Calculated properties

We ran ωB97X-D3(BJ) on the precursor complex in the gas-phase ligand metathesis of GaF3 with SiCl(CH3)3 giving GaClF2 and SiF(CH3)3 (multiplicity = 1) and found that its entropy change from the isolated reactants at 298 K and 1 bar is -146.4 J/(mol K) and its q_Hirshfeld (first reactant fragment) is -0.32 e.
We ran r2SCAN on HSE06 geometries on O-site S adjacent to Si-site Hf in α-quartz SiO2 in P3221, trigonal (charge -1, spin 1/2, about C1 symmetry, nucleus: O with 2 Si at 1.60 to 1.64 Å, 3.46 Å from the atom with the most spin) (remark: this charge is never the stable one; in a test radical the isotropic part was over 25% off the all-electron value) and found that its isotropic hyperfine interaction with the oxygen-17 nucleus is -99.6 MHz and its electron–nuclear dipolar coupling constant T for ¹⁷O (A∥ = A_iso + 2T) is -4.20 MHz.
We ran r2SCAN meta-GGA on Cd(i) diffusion in WSi2 in I4/mmm, tetragonal (remark: not checked against measurements; a lower, disordered structure isn't counted) and found that its barrier to migration parallel to the (001) plane is 1.19 eV and its upper bound on the 3D migration barrier is 3.47 eV.
We ran PBE0-D3(BJ)//ωB97X-D3(BJ) on Cl + Sn(CH3)4 → HCl + Sn(CH2)(CH3)3 (abstraction, gas phase) (remark: the same calculation in ωB97M-V missed its lab check on activation energies; the saddle lies below the separated products) and found that its enthalpy barrier at 298 K with respect to the free reactants on the doublet potential energy surface is -36.1 kJ/mol.
When the Si–O bond-breaking reaction in the etching of SiO2 by aqueous HF2⁻ with NH4⁺, modeled by the Si(OSiH3)(OH)F-OSiH3 cluster (3 extra explicit H2O, [preassociated etchant] = 1 M, associative mechanism) is calculated with ωB97M-V/SMD//B3LYP-D4 (remark: this method missed its lab check), the overall free-energy barrier ΔG‡ (25 °C, largest climb from the reactants or any earlier minimum) is 40.9 kJ/mol and the lg(k/s⁻¹) per bond from Eyring theory at 25 °C and c(preassociated etchant) = 1 mol/L is 5.6.
When interstitial Zn in luzonite Ga3AlAs4 in P-43m (an ordered alloy) is calculated with r2SCAN with HSE06 band edges (remark: a lower state may be missing; the guest may have taken a host atom's site), the (0/+2) charge transition level above the VBM is 0.77 eV and the (0/+2) charge transition level below the CBM is 0.90 eV.
When N-site F adjacent to Ga-site Al in hexagonal GaN (charge +1, spin 1/2, about Cs symmetry, nucleus: Al with 1 F at 1.81 Å and 3 N at 1.85 to 1.86 Å, part of the defect, 3.56 Å from the atom with the most spin) is calculated with DD-PBE0 on HSE06 geometries (remark: this charge is never the stable one), the ²⁷Al quadrupolar coupling constant is 18.0 MHz and the net spin within the atom's Voronoi cell is 0.005 electrons.
We ran HSE06 on r2SCAN+rVV10 geometries on wurtzite AlN co-doped with Sr (12.5% of cation sites) and Zr (12.5% of cation sites) (zero stress, single Al36Sr6Zr6N48 SQS, homogeneous polarization switching via the nonpolar h-BN-like phase) and found that its theoretical band-gap energy (at the transition state) is 2.86 eV.
We ran r2SCAN ΔSCF on r2SCAN+rVV10 geometries on an N atom (in C6H18HfN3; bonded to 2 C and Hf) of the adsorbed product of the step Hf(NMe2)3* → Hf(NMe2)2* + NMe2* (earlier: Hf(NMe2)4 dissociates at its bond to NMe2) on clean (100) surface of germanium with p(2×2) ordering of buckled dimers (at a coverage of 0.78/nm²) (remark: its lab check passed, but had no case like this; the product may have lower forms; less sure, as electrons probably drifted into a level that the hole pulls down) and found that its N 1s binding energy (referenced to the vacuum level of the adsorbate-free surface, calibrated to one measured line) is 403.49 eV.
When the reaction chd* → cyclo[CH2CHCHCHCHCH]* + H* on Ru(0001) precovered with 1.9 chd per nm² (1.59 nm² cell, chd: 1,3-cyclohexadiene) is calculated with optB88-vdW//rev-vdW-DF2 (remark: the same calculation in rev-vdW-DF2 missed its lab check on clean surfaces' barriers; the clean surface's cell may differ in width), the ΔE_TS relative to the clean surface (gas-phase reference for both) is 0.45 eV.
When a H interstitial defect adjacent to a S substitutional in cubic diamond (C) (ground-state structure at each charge state q) is calculated with r2SCAN meta-GGA, the (0/+1) charge transition level above the VBM is 3.39 eV, the shift per unit pressure of the (+1/0) defect level measured from the valence band edge, E_T − E_V is 3 meV/GPa and the rate of change with pressure of E_C − E_T for the (+1/0) level is 2 meV/GPa.
We ran r2SCAN meta-GGA on a Zn atom (bonded to 4 O; 3.93 Å from the defect) at an O vacancy (charge +2; the missing O was bonded to 1 Ga and 3 Zn; nearest metals Ga at 1.8 Å, Zn at 2.2 Å, Zn at 2.3 Å, Zn at 2.3 Å and Zn at 3.1 Å) in amorphous Ga-Zn oxide (Ga:Zn = 1:2) (remark: not checked against measurements; a learned potential made the glass; without the cell's charged background, about 0.2 eV higher per unit of positive charge; with the core hole its sign may differ) and found that its initial-state Zn 1s binding energy relative to the average for zinc in the defect-free film is 0.90 eV and its initial-state Zn 1s core-level binding energy shift relative to the same atom in the defect-free structure is 0.39 eV.